Computed values

compound, case, functional, remark, result
"CHCCHCHC* → CCHCHCC* + H* step on the (001) face of Al/Cu-terminated η2-CuAl, indexed with b < c < a", -, rev-vdW-DF2, this method missed its lab check, Ea from the adsorbed reactant 1.20 eV
SiH2I2* dissociation to SiHI2* and H* on the Ni/Si-terminated NiSi(111) surface at a preadsorbed CO coverage of 8.6 nm⁻², supercell area of 1.16 nm², RPBE//rev-vdW-DF2, "the surface itself rearranges; it may split as it lands; the layer rearranges into a higher form than its reference, and a lower one may exist; the barrier may be too low, as DFT didn't follow the whole path; the reactant is unbound in this method, so this means little", Ea from the adsorbed reactant 2.88 eV
the reaction O2* → 2 O* on Al/Cu-terminated θ-CuAl2(101), -, r²SCAN+rVV10//rev-vdW-DF2, the same calculation in rev-vdW-DF2 missed its lab check; it probably has a faster way to split, Ea from the adsorbed reactant 0.14 eV; transition-state energy relative to the gas-phase reactant -2.87 eV
*Rh(C2H4) → *Rh + *C2H4 on Rh(100), -, r²SCAN+rVV10//rev-vdW-DF2, the same calculation in rev-vdW-DF2 missed its lab check; an earlier saddle may be higher, Ea from the adsorbed reactant 0.32 eV
reaction Ru(CH2CHCHCH2)(PhEt)* → Ru(CH2CHCHCH2)* + PhEt* on Ru(10-15) precovered with 5.9 CO per nm², "1.69 nm² cell, PhEt: ethylbenzene", optB88-vdW//rev-vdW-DF2, the same calculation in rev-vdW-DF2 missed its lab check on clean surfaces' barriers; an adsorbed state may be short-lived; the saddle is mainly another motion than the bond's breaking; the top lies below the separated reactants or products, Ea from the adsorbed reactant -0.11 eV
the reaction SiBrN(CH3)2* → N(CH3)2* + SiBr* on Si-terminated ZrSi2(021) (axes c < a < b), -, r²SCAN+rVV10//rev-vdW-DF2, the same calculation in rev-vdW-DF2 missed its lab check, Ea from the adsorbed reactant 0.52 eV
reaction Ni(CH2CHCH2)(Cp)* → Ni(cyclo[CCHCHCHCH])(CH2CHCH2)* + H* on Al/Ni-terminated NiAl(110) precovered with 5.3 CH3 per nm², supercell area of 0.94 nm², RPBE//rev-vdW-DF2, "the reactant is unbound in this method, so this means little", Ea from the adsorbed reactant 1.50 eV
"surface reaction SiI3CH3_ads → SiI2CH3_ads + I_ads on Ti5Si3(0001), Si/Ti termination", -, RPBE//rev-vdW-DF2, the program warned about an electronic state; it probably has a faster way to split; DFT didn't follow the whole path, Ea from the adsorbed reactant 0.21 eV; transition-state energy relative to the gas-phase reactant -0.15 eV
H loss from cyclic CH(CH2CH3)CH2CH2CH2CH2* to cyclic C(CH2CH3)CH2CH2CH2CH2* and adsorbed H on Al-terminated Ni2Al3(10-11), -, r²SCAN+rVV10//rev-vdW-DF2, the same calculation in rev-vdW-DF2 missed its lab check, Ea from the adsorbed reactant 1.62 eV; transition-state energy relative to the gas-phase reactant 1.05 eV
H-elimination step cyclo[C(CHC)CHCHCHCH]* → cyclo[C(CC)CHCHCHCH]* + H* on a RuAl(110) slab with Al/Ru termination, -, r²SCAN+rVV10//rev-vdW-DF2, the same calculation in rev-vdW-DF2 missed its lab check; the slab's lower magnetic state isn't used, Ea from the adsorbed reactant 0.71 eV
reaction Co(acac)3* → Co(CH3C(O)CHC(CH2)O)(acac)2* + H* on Si-terminated CoSi2(111) precovered with 2.0 acac per nm², "1.49 nm² cell, acac: acetylacetonate", RPBE//rev-vdW-DF2, "the reactant is unbound in this method, so this means little", Ea from the adsorbed reactant 2.00 eV
ligand-dissociation step Ir(cyclo[C(CH2CH2)CHCHCHCH])* ⟶ Ir* + cyclo[C(CH2CH2)CHCHCHCH]* at the Ir(100) surface, -, optB88-vdW//rev-vdW-DF2, "the same calculation in rev-vdW-DF2 missed its lab check; an adsorbate's ring lies on the surface, and has nearly left its metal; the surface itself rearranges; the barrier may be far too high, as the path may not begin at the reactant's lowest pose; only an estimate, as no saddle converged", Ea from the adsorbed reactant 0.59 eV